Simulation summary

Q: What does DFT-PBEsol give for the (010) face of ordered Si₂.₅Ge₁.₅C (Cm) (3.5 Å thick layer)?
A: The electron affinity is 4.39 eV.

Task: estimate the DFT (r2SCAN) result for the (010) face of ordered GeSe₀.₅Te₀.₅ (Cm) (6.1 Å thick layer).
Answer: electron affinity 4.29 eV

Task: estimate the DFT-PBEsol result for the (110) surface of antifluorite Na2Se (Fm-3m) (19.3 Å film).
Answer: electron affinity 2.68 eV

Task: estimate the HSE06@PBE result for a freestanding sheet of ordered Sn₀.₅Ge₀.₅BrI (P2/m) (3-layer-thick film).
Answer: electron affinity 3.99 eV

Task: estimate the DFT-PBEsol result for the (111) face of diamond cubic silicon (Fd3̄m) (film thickness: 12.6 Å, termination: H).
Answer: electron affinity 3.88 eV

Q: What does DFT (r2SCAN) give for the (110) face of ordered PbSe₀.₅Te₀.₅ (P4mm) (9.5 Å thick layer)?
A: The electron affinity is 3.85 eV.

Q: What does PW91 give for the (100) face of lithium thiophosphate (I4̄2m) (8.3 Å thick layer)?
A: The electron affinity is 3.74 eV.

Q: What does DFT-PBE give for the (010) surface of HfTiO4 (P21/c) (9.5 Å film)?
A: The electron affinity is 4.58 eV.

Task: estimate the DFT (r2SCAN) result for a freestanding sheet of GaBiS₃.
Answer: electron affinity 4.67 eV

Experiment gives TiO2 (phase not stated) an electron affinity of 4 eV.
Task: estimate the DFT (r2SCAN) result for the (100) face of titanium dioxide-B (17.3 Å thick layer).
Answer: electron affinity 4.61 eV

Task: estimate the HSE06@PBE result for the (100) face of GaIn₂P₂As (Imm2) (6.2 Å thick layer).
Answer: electron affinity 4.34 eV

Task: estimate the DFT-PBE result for the (100) face of TiWO₄ (Imm2) (8.0 Å thick layer).
Answer: electron affinity 3.40 eV

Task: estimate the DFT-PBEsol result for the (100) face of ordered Ga₀.₄Al₀.₆P₀.₂As₀.₈ (I4̄m2) (8.0 Å thick layer).
Answer: electron affinity 4.27 eV

Task: estimate the WC result for the (100) face of Cu₂SrO₃ (Cmmm) (7.8 Å thick layer).
Answer: electron affinity 4.11 eV

Q: What does DFT-PBEsol give for the (010) face of AlAsN₂O (Cc) (5.8 Å thick layer)?
A: The electron affinity is 4.38 eV.

Q: What does rSCAN give for the (112̄0) face of SnGe₂SeTe₂ (P3m1) (8.3 Å thick layer)?
A: The electron affinity is 4.05 eV.